First-principles data

Compound; Space group; System; Functional; Remark; Density of states within about 0.2 eV of the Fermi energy [states/eV per atom]
PdGa; P213; (001) surface, 12.2 Å film; r2SCAN+D3(BJ)-ATM; -; 0.268
ScAgAs2; -; (101)-oriented slab, film thickness ~11 Å, plane indexed on the ordered lattice, Cd replacing the outermost Ag atoms; vdW-DF-C09; doubtful; 0.295